First-principles data

V$_4$Mo$_3$ (space group R$\bar{3}$m) | MACE-MPA-0 (machine-learned potential) | E$_f$: -0.12 eV atom⁻¹
Ti$_3$V$_3$Mo$_2$WCo$_3$ (space group Imm2) | DFT-r2SCAN | E$_f$: -0.13 eV atom⁻¹
Sr$_2$IrCu (space group R3m) | DFT-PBEsol | E$_f$: -0.13 eV atom⁻¹
CsRbNiO$_2$ (space group Cmcm) | BEEF-vdW | E$_f$: -1.22 eV atom⁻¹